{"formula": "Sn2Nb2O7", "sg": "C2/m, #12", "xc": "HSE", "net magnetization [μB/atom]": 0.00}
{"formula": "FeAlGe", "sg": "I4mm, #107", "xc": "r²SCAN", "largest atomic magnetic moment [Bohr magnetons]": 1.56, "saturation magnetization [T]": 0.00, "unsigned degree of spin polarisation at EF [%]": 0.00, "energetic preference for ferromagnetism over the lowest-lying alternative ordering [meV per magnetic atom]": -16}
{"formula": "Ca6FeCrN6", "sg": "Amm2, #38", "xc": "r²SCAN", "largest atomic magnetic moment [Bohr magnetons]": 2.17, "saturation magnetization [T]": 0.00, "energetic preference for ferromagnetism over the lowest-lying alternative ordering [meV per magnetic atom]": -12}
{"formula": "Cu16Zn8ThGe7S32", "sg": "P-42m, #111", "xc": "B3LYP", "atomic volume [A^3/atom]": 20.2}
{"formula": "ordered YGa0.5Al0.5O3", "sg": "P21/c, #14", "xc": "r²SCAN", "calculated band gap [eV]": 5.91}
{"formula": "PtGeSe(110)", "sg": "P213, #198", "xc": "r²SCAN", "surface formation energy [J m-2]": 1.25}
{"formula": "BeCoRhO4(110)", "sg": "P4122, #91", "case": "without spin polarization", "xc": "r²SCAN", "surface formation energy [J m-2]": 1.97}
{"formula": "CsCr6Ge5Te18", "sg": "P-3m1, #164", "xc": "r²SCAN+rVV10", "calculated band gap [eV]": 0.00}
{"formula": "LuPtP(10-11)", "sg": "P-6m2, #187", "xc": "r²SCAN", "surface formation energy [J m-2]": 1.24}
{"formula": "LaSiTe3", "sg": "R-3, #148", "xc": "r²SCAN+rVV10", "formation energy [eV per atom]": -0.92}
{"formula": "Nb3Mo2Ge3C", "sg": "P63/mcm", "case": "(11-20) surface", "xc": "r²SCAN", "surface formation energy [J m-2]": 1.98}
{"formula": "Ge28Sb3", "sg": "R3m, #160", "xc": "r²SCAN+rVV10", "shear modulus [GPa]": 42, "Young modulus [GPa]": 104}
{"formula": "magnesium gallate", "sg": "P2/c, #13", "xc": "HSE", "calculated band gap [eV]": 4.66}
{"formula": "Na3LiSi3B9", "sg": "R-3m, #166", "xc": "r²SCAN", "formation energy [eV per atom]": -0.14}
{"formula": "Pt35SnS36", "sg": "Pmm2, #25", "xc": "HSEsol", "calculated SOC-corrected band gap [eV]": 0.75, "mass density [g/cc]": 10.19, "E_hull (compound itself excluded from the hull) [meV/atom]": 15}
{"formula": "TaMo13As", "sg": "P4/nmm, #129", "xc": "r²SCAN", "formation energy [eV per atom]": -0.04}
{"formula": "Ba2ZnH2O2", "sg": "I4/mmm", "xc": "HSE", "net magnetization [μB/atom]": 0.00}
{"formula": "BaHgSe2", "sg": "Cmc21, #36", "xc": "r²SCAN+rVV10", "mass density [g/cc]": 6.77, "E_hull (compound itself excluded from the hull) [meV/atom]": 21, "E_coh [eV per atom]": 3.44}
{"formula": "Tl3Ru4O14", "sg": "C2, #5", "xc": "r²SCAN", "shear modulus [GPa]": 78, "Young modulus [GPa]": 198}
{"formula": "ZnBe3Se4", "sg": "Amm2, #38", "xc": "r²SCAN+rVV10", "atomic volume [A^3/atom]": 18.4}
{"formula": "HfW3Cl10", "sg": "C2/m", "xc": "r²SCAN+rVV10", "formation energy [eV per atom]": -1.37}
{"formula": "C", "sg": "Fd-3m", "xc": "HSE", "HSE06 Fermi surface complexity factor for electrons": 8.5, "HSE06 electron effective mass along the lightest direction [m₀]": 0.38, "HSE06 electron effective mass along the heaviest direction [m₀]": 0.38, "minimum same-k energy spacing from the lowest conduction band to the next near the conduction band minimum in HSE06 [eV]": 1.71, "assured electron complexity factor (HSE06)": 8.5, "assured m*_DOS,e (HSE06) [m₀]": 1.60}
{"formula": "Ni7O8", "sg": "Fm-3m", "case": "(211) surface", "xc": "r²SCAN", "ionisation energy [eV]": 5.12}
{"formula": "Fe3As", "sg": "Cmcm, #63", "xc": "r²SCAN", "atomic volume [A^3/atom]": 13.0}